First-principles data

Q: What does r²SCAN give for CuRu₄Nb₃ [No. 139]?
A: The optical reflectivity R at 450 nm is 59 %, the optical reflectivity R at 550 nm is 62 %, the optical reflectivity R at 633 nm is 62 % and the optical reflectivity R at 650 nm is 63 %.

Task: estimate the r2SCAN+rVV10 result for C5H14Cl2N2O3Pt [P-1].
Answer: VB1–VB2 splitting 0.02 eV

Task: estimate the r2SCAN+rVV10 shifted to the HSE06 gap result for CeSrRb₂Te₄ [No. 10].
Answer: theoretical absorption onset relative to the band gap 0.44 eV, lowest photon energy with direct absorption coefficient α_dir ≥ 10 μm⁻¹ 1.93 eV, absorption coefficient at 589 nm from direct transitions 25 per μm and theoretical maximum power conversion efficiency of a 0.5 μm thick solar cell from direct absorption 20.7 %

Q: What does r²SCAN give for FePd6Au [P4/mmm]?
A: The absorption cross section per unit volume of a small sphere in water from 400 to 700 nm is 15 μm²/μm³ and the absorption cross section per unit volume of a small sphere in water from 700 to 1350 nm is 3.3 μm²/μm³.

Q: What does r²SCAN give for ordered Rb₀.₅K₀.₅GaH₄ [No. 148]?
A: The VB1–VB2 splitting is 0.00 eV.

Q: What does r²SCAN give for AlCuZr [No. 44]?
A: The N(EF) is 0.57 per eV per atom.

Q: What does r2SCAN+rVV10 give for ThTl₂Se₃ [No. 12]?
A: The density-of-states mass of conduction electrons is 1.3 mₑ, the effective DOS Nc (T = 300 K) is 3.6e+19 cm^-3, the gap to the next-higher conduction band is 0.18 eV, the effective hole mass is 0.65 mₑ, the hole DOS mass mdh is 0.67 mₑ and the 300 K effective density of valence-band states NV is 1.4e+19 cm^-3.

Q: What does r2SCAN+rVV10 give for Ba6BiTe2At3 [C2/m]?
A: The average atomic basin volume of barium from Bader analysis is 31.5 Å³, the average atomic basin volume of bismuth from Bader analysis is 60.9 Å³, the average atomic basin volume of tellurium from Bader analysis is 55.6 Å³ and the average atomic basin volume of astatine from Bader analysis is 59.0 Å³.

Q: What does r²SCAN give for PdNi₄Nb [No. 216]?
A: The number of electrons in occupied 4d states per Nb atom is 4.3, the Nb 4d-band center vs. EF (occupied states) is -2.93 eV, the number of electrons in occupied 3d states per Ni atom is 8.8, the Ni 3d-band center vs. EF (occupied states) is -2.11 eV, the number of electrons in occupied 4d states per Pd atom is 9.3 and the Pd 4d-band center vs. EF (occupied states) is -3.28 eV.

Q: What does r2SCAN+rVV10 give for C₁₀H₆B₂N₄F₄ [No. 12]?
A: The electric field gradient (EFG) Vzz at boron nuclei is 0.172 ×10²¹ V/m², the η of the EFG at B is 0.36, the magnitude of CQ(B) is 0.169 MHz, the highest pure quadrupole resonance frequency of boron is 0.086 MHz, the electric field gradient (EFG) Vzz at nitrogen nuclei is 7.44 ×10²¹ V/m² and the η of the EFG at N is 0.29.

Task: estimate the r²SCAN result for InRu₃Hf₂ [No. 123].
Answer: Im ε_inter at ħω = 0.5 eV 20, Im ε_inter at ħω = 0.75 eV 7.3, Im ε_inter at ħω = 1 eV 6.6, Im ε_inter at ħω = 1.25 eV 12, Im ε_inter at ħω = 1.5 eV 16 and Im ε_inter at ħω = 2 eV 16

Q: What does r²SCAN give for Cu₂PdBa [No. 160] (remark: metallic, and in good metals electrons carry most of the heat)?
A: The bulk/shear modulus ratio is 2.58, the longitudinal elastic wave velocity (vl) is 3.52 km/s, the transverse speed of sound is 1.78 km/s, the vm is 2.00 km/s, the Debye temperature TD is 211 K and the κL,min is 0.50 W/m·K.

Task: estimate the r²SCAN result for FeHfMgSc [No. 99].
Answer: elastic shear modulus 36.1 GPa, Young's modulus 92.5 GPa, negative ratio of transverse to axial strain 0.28, ρ 6.46 g cm⁻³, bulk modulus (K) 66.8 GPa and universal anisotropy 2.2

Q: What does r2SCAN shifted to the HSE06 gap + spin-orbit coupling give for B₄PoO₈ [No. 15]?
A: The lowest photon energy with direct absorption coefficient α_dir ≥ 1 μm⁻¹ is 4.60 eV, the theoretical absorption onset relative to the band gap is 0.16 eV, the lowest photon energy with direct absorption coefficient α_dir ≥ 10 μm⁻¹ is 4.86 eV, the absorption coefficient at 589 nm from direct transitions is 0.00 per μm and the theoretical maximum power conversion efficiency of a 0.5 μm thick solar cell from direct absorption is 0.0 %.

Q: What does r²SCAN give for LiCeOS [P4/nmm]?
A: The volume is 17.2 Å^3/atom.

Q: What does r²SCAN give for FeWSi [No. 62]?
A: The W 5d partial density of states at the Fermi level per eV per W atom is 0.86, the Fe 3d partial density of states at the Fermi level per eV per Fe atom is 0.97 and the Si 3p partial density of states at the Fermi level per eV per Si atom is 0.10.

Q: What does HSE give for UCdLi₂Cl₈ [No. 10]?
A: The theoretical band-gap energy is 3.15 eV.

Q: What does HSE give for PuTb₂Rb₂S₆ [No. 12] (remark: 4f levels left out)?
A: The theoretical Eg (direct) is 2.22 eV.

Task: estimate the r2SCAN+rVV10 result for Pb₃CsBr₇ [No. 12].
Answer: normalized first moment of the occupied Br 4p projected density of states about the VBM -1.52 eV

Q: What does r2SCAN+rVV10 give for C11H11ClN2O4 [P21]?
A: The average partial charge on carbon by Bader partitioning is 0.46 e, the average partial charge on hydrogen by Bader partitioning is 0.23 e, the average partial charge on oxygen by Bader partitioning is -1.18 e, the average partial charge on nitrogen by Bader partitioning is -1.33 e and the average partial charge on chlorine by Bader partitioning is -0.24 e.

Task: estimate the HSE result for PrCoC₆N₆ [No. 194] (remark: 4f levels left out).
Answer: theoretical band-gap energy 6.00 eV

Q: What does r²SCAN give for Pt₅Ir [No. 12]?
A: The absorption cross section per unit volume of a small sphere in water from 400 to 700 nm is 9.5 μm²/μm³ and the absorption cross section per unit volume of a small sphere in water from 700 to 1350 nm is 1.7 μm²/μm³.

Task: estimate the HSE result for SnTl₃K₃Br₈ [No. 166].
Answer: theoretical band-gap energy 3.68 eV

Q: What does r2SCAN shifted to the HSE06 gap give for MgZn(SO4)2 [P21/c]?
A: The lowest photon energy with direct absorption coefficient α_dir ≥ 1 μm⁻¹ is 7.71 eV, the theoretical absorption onset relative to the band gap is 0.83 eV, the lowest photon energy with direct absorption coefficient α_dir ≥ 10 μm⁻¹ is 8.28 eV, the absorption coefficient at 589 nm from direct transitions is 0.00 per μm and the theoretical maximum power conversion efficiency of a 0.5 μm thick solar cell from direct absorption is 0.0 %.

Task: estimate the r²SCAN result for AlNi₄Zr [No. 216].
Answer: shortest Ni–Ni bond length 2.37 Å, nearest-neighbour Ni–Al distance 2.79 Å and nearest-neighbour Zr–Ni distance 2.79 Å

Task: estimate the r²SCAN result for La2Pd4SnP3 [P-4m2].
Answer: absorption cross section per unit volume of a small sphere in water from 400 to 700 nm 17 μm²/μm³ and absorption cross section per unit volume of a small sphere in water from 700 to 1350 nm 6.9 μm²/μm³

Q: What does r²SCAN give for BaGe₂P₂ [No. 105]?
A: The elastic shear modulus is 34.7 GPa, the Young's modulus is 85.6 GPa, the negative ratio of transverse to axial strain is 0.23, the ρ is 4.57 g cm⁻³, the bulk modulus (K) is 53.8 GPa and the universal anisotropy is 0.21.
As measured, BaGe2P2 (P42mc) has a density of 4.6 g/cm³ (single crystal, measured density).

Task: estimate the r²SCAN result for RhTl₂Rb₂O₆ [No. 12].
Answer: ρλ product along the least favorable axis 978 ×10⁻¹⁶ Ω m² and spin polarization of the current -100 %

Q: What does r2SCAN+rVV10 give for C₃₀H₂₂Co₂N₄O₁₀ [No. 2]?
A: The elastic shear modulus is 8.8 GPa, the Young's modulus is 23.0 GPa, the negative ratio of transverse to axial strain is 0.31, the ρ is 1.86 g cm⁻³, the bulk modulus (K) is 18.1 GPa and the universal anisotropy is 2.4.

Task: estimate the r²SCAN result for Co₅MgSc₂B₂ [No. 127].
Answer: average partial charge on scandium by Bader partitioning 1.54 e, average partial charge on magnesium by Bader partitioning 1.55 e, average partial charge on cobalt by Bader partitioning -0.71 e and average partial charge on boron by Bader partitioning -0.55 e

Task: estimate the r²SCAN result for Bi₁₄O₂₄Se [No. 1].
Answer: ρ 8.52 g cm⁻³

Task: estimate the r²SCAN result for Ca2Pd4ZnSb3 [P-4m2].
Answer: D(EF) with spin-orbit interaction 0.41 per eV per atom